ordered RuNiCuAl₀.₅Ga₀.₅ (space group P4mm) by DFT-PBEsol → crystal density 9.335 g/cm³, mean nearest-neighbour (NN) spacing 2.477 Å, a-axis lattice constant 2.920 Å, lattice parameter c 11.34 Å, average of the 8 shortest interatomic distances from the Ni site 2.456 Å